Ir1 Na1 S2 (R3m) / r2SCAN / atomic volume 18.2 Å^3/atom
Ca1 H6 Ru1 Sr1 (F-43m) / RPA@r²SCAN / energy relative to the composition-weighted average of Sr2RuH6 and Ca2RuH6 in their Fm-3m forms 10.17 meV atom⁻¹
As3 Ge1 Hf2 (P-4m2) / r2SCAN (remark: doubtful) / ρ_ab (phonon-limited, 300 K) 26.16 uOhm cm / c-axis resistivity due to electron-phonon scattering at 300 K 137.3 uOhm cm / electron-phonon mass enhancement parameter λ 0.580 / conduction-electron mean free path at 300 K 6.157 nm
H4 K4 S1 Te3 (P1) / rev-vdW-DF2 (remark: doubtful: it includes the strain energy of another functional's geometry) / ΔH_f -0.58 eV/atom